crystal; space group; theory; volume per atom [Å³ per atom]
MgCdZn2TeS3; Cm, no. 8; DFT (PBEsol); 23.4